Simulation summary

Calculations on H<sub>4</sub>K<sub>2</sub>Pt (P4/mmm, tetragonal) (carriers: electrons) with a thermal average over PBEsol's bands (fitted to HSE06's, with spin-orbit coupling) yield an electron conductivity mass m*<sub>c</sub> from the HSE06 band structure of 0.328 m0.
Calculations on Mo3AlGe4Si (C2) with Meep, on r2SCAN yield a wire-grid extinction ratio (ER) at λ = 365 nm of 62.4 dB and a TM transmittance of the wire-grid polarizer at 365 nm of 58 %.
With hybrid DFT (HSE06), we obtain for Au<sub>2</sub>BaSb<sub>4</sub>Y<sub>2</sub>Zn (I-42d, tetragonal) a calculated minimum direct band gap of 0.17 eV.
With r2SCAN+rVV10, we obtain for Cs2SiICl3 (Pnma) an E<sub>f</sub> of -1.58 eV/atom.
With DFT (r2SCAN), we obtain for CsGe<sub>2</sub>Si<sub>2</sub>Te<sub>4</sub>Ti<sub>4</sub> (Cmmm, orthorhombic) a volume of 25.4 Å³ per atom.
With DFT (r2SCAN), we obtain for TlCr3V2S8 (Cm) an E<sub>f</sub> of -1.09 eV/atom.
Calculations on a (1 1 1) slab of Co<sub>3</sub>Ga<sub>16</sub>Y<sub>4</sub> (P4/mmm, tetragonal) (NSP calculation) with DFT (r2SCAN) yield a γ<sub>surf</sub> of 1.31 J/m².
With a learned potential, harmonic, on a structure that the potential relaxed and DFT didn't, we obtain for CoGa<sub>8</sub>Ni (Pm-3m, cubic) a lowest zone-center optical phonon frequency (MLIP, imaginary shown as negative) of -15 1/cm, a ML-potential frequency of the top Gamma-point phonon excluding the LO shift of 298 1/cm, a phonon ω<sub>min</sub> over cell-doubling q (ML potential, < 0 if imaginary) of -44 1/cm, a largest imaginary phonon frequency from a machine-learning potential (given as negative, 0 if none) of -44 1/cm and a highest phonon frequency from a machine-learned interatomic potential of 298 1/cm.
With ensemble Monte Carlo (on r2SCAN's valleys corrected by HSE06), we obtain for Cd<sub>4</sub>S<sub>5</sub>Zn (I-4, tetragonal) (bands: hse06, direction: fastest, kelvin: 300, field: 100, length: 50) a maximum electron drift velocity of 2.01 10⁷ cm/s, an electric field to reach 90% of the maximum electron drift velocity of 49 kV/cm, an electron peak-velocity field of 62 kV/cm, a (v<sub>peak</sub> − v<sub>d</sub>(2E_peak))/v<sub>peak</sub> for electrons of 34 %, an electron drift velocity at 100 kV/cm of 1.56 10⁷ cm/s and an electron ⟨E⟩ at 100 kV/cm of 1.173 eV.
With G0W0 from r2SCAN, we obtain for Sr3In2O6 (I4/mmm) (gap: G0W0) a calculated E<sub>g</sub>^dir (G0W0, no excitonic effects) of 3.65 eV.
With r2SCAN, Reuss's bound at 300 K, we obtain for B<sub>4</sub>FeMnNi<sub>2</sub> (Pmm2, orthorhombic) a r2SCAN Reuss-averaged bulk modulus at room temperature of 238.8 GPa.
Calculations on CeHf7O16 (P-1) with DFT (r2SCAN) yield a G of 85 GPa and an E of 224 GPa.
Calculations on La3Co2NbO9 (P21/c) (temperature: 300) with Boltzmann equation in r2SCAN+U yield a mean phonon Γ/ω (r2SCAN+U, 300 K) of 3.1 % and a relative contribution of phonon coherences to the lattice thermal conductivity at room temperature (BTE, r2SCAN+U) of 25.00 %.
Calculations on niobium dioxide (P2<sub>1</sub>/c, monoclinic) with r2SCAN, quasi-harmonic to first order yield an average linear CTE at room temperature (r2SCAN) of 3.5 ppm/K, a r²SCAN mean coefficient of linear thermal expansion (CLTE) between 300 and 1000 K of 4.6 ppm/K, a r2SCAN Grüneisen parameter γ at room temperature of 0.86 and a thermal pressure coefficient αK_T at room temperature calculated with r²SCAN of 2.32 MPa/K. Measurements on NbO2 (tetragonal, I41/a) find a Grüneisen parameter of 1.226 (296 K, thermodynamic, from measured expansion, bulk modulus and heat capacity).
With DFT (r2SCAN), we obtain for ScAlN2 (Pna21) (remark: without LO-TO splitting) a maximum zone-center phonon frequency (no LO-TO splitting) of 744 1/cm.
With Boltzmann equation in r2SCAN, we obtain for CuS<sub>3</sub>TlZr (Cmcm, orthorhombic) (temperature: 300) a direction-averaged lattice contribution to the thermal conductivity at room temperature from Boltzmann transport theory at the r2SCAN level of 1.67 W m-1 K-1, a r2SCAN BTE phonon thermal conductivity κ<sub>ph</sub> in the direction of poorest heat conduction at room temperature of 0.47 W m-1 K-1, a κ<sub>L</sub>,max/κ<sub>L</sub>,min at room temperature (r2SCAN, BTE) of 5.47, a mean phonon Γ/ω at room temperature (r2SCAN BTE) of 5.10 % and a r2SCAN BTE coherent share of κ<sub>lat</sub> at room temperature of 11.00 %.